First-principles data

YSc2N3 (0 0 1) surface in Cmcm, slab thickness = 4.7 Å | r²SCAN+D3(BJ)-ATM | electron affinity: 2.14 eV
orthorhombic tridymite (SiO2) in C2221, (110) surface, 13.1 Å film | LDA | electron affinity: 5.08 eV; vs lab value: SiO2 (amorphous): electron affinity 0.9 eV (300 K, approximate)